Calculated properties

PBEsol ΔSCF on r2SCAN+rVV10 geometries run on amorphous SiO2 with a surface OH density of 4.1 nm⁻², surface O atom (bonded to Si, and to Si of the adsorbate; 0.6 Å below the adsorbate-free surface's top heavy atom; one of 3 alike) beside the adsorbed product of the step O-H* + (O)2SiHCl* → (O)3SiH* + HCl (earlier: SiHCl3 binds at O-H and loses Cl as HCl, then the grafted group loses Cl as HCl to another O-H), coverage 0.69 per nm² (remark: its lab check passed, but had no case like this; one small patch, and a learned potential made the glass; the surface is metastable, as it has a lower form; the product may have lower forms) finished: E_B(O 1s) (adsorbate-free surface E_vac = 0, calibrated to one experimental line) = 538.30 eV, O 1s binding energy shift relative to the substrate peak = 0.14 eV